Calculated properties

| formula | space group | system | theory | remark | result |
|---|---|---|---|---|---|
| CuIrTi | Cmcm, #63 | constrained to the TiCoCu lattice | SevenNet-l3i5 (machine-learned potential) | without LO-TO splitting | highest zone-center phonon 313 cm-1 |
| Zn2PdTa3 | P4/mmm, #123 | - | r2SCAN-L | - | calculated band gap 0.0 eV |
| Cd2Mg2ZnSe5 | R3m | - | HSE06 hybrid DFT | - | calculated smallest direct gap 2.025 eV |
| LaLuCu2O2Se2 | P4mm | -1.6% uniaxial strain along [100] | PET-MAD-S 1.6 (machine-learned potential) | - | energy relative to the unstrained cell 1.748 meV/atom; uniaxial stress, positive in tension -2.112 GPa |
| Ir2Ta | Cmcm, #63 | - | PET-OMat-S (machine-learned potential) | - | volume 16 Å³/atom |
| NbRh | P4/mmm | -0.8% biaxial strain in the (100) plane | DFT (PBEsol) | - | lowest optical phonon at the zone centre (negative if imaginary) 160.8 cm⁻¹ |
| Al4PAs3 | Amm2 | at 4 GPa | r2SCAN meta-GGA | without LO-TO splitting | highest zone-center phonon 432 cm-1 |
| PbMgSSe | P4/mmm, #123 | - | DFT (PBEsol) | - | formation energy -0.8 eV/atom |
| InAuPd2 | P4/mmm, #123 | - | r2SCAN meta-GGA | - | lowest optical phonon at the zone centre (negative if imaginary) 94.93 cm⁻¹; resistivity from phonons at 300 K (in the basal plane) 12.26 μΩ cm; resistivity from phonons at 300 K (along c) 7.884 μΩ cm; electron-phonon coupling constant λ 0.142; electrons' mean free path at 300 K 24.61 nm |
| SnCa2GeCl8 | P-1, #2 | - | DFT-LDA | doubtful: it includes the strain energy of another functional's geometry | formation energy -1.8 eV/atom |
| AlNbO4 | F-43m | - | SevenNet-0+D3(BJ) (machine-learned potential) | without LO-TO splitting | highest zone-center phonon 1027 cm-1 |
| Au3Cu | Pm-3m | +3.6% shear strain between [110] and [001] | WC | - | energy relative to the unstrained cell 2.547 meV/atom; shear stress 1.623 GPa |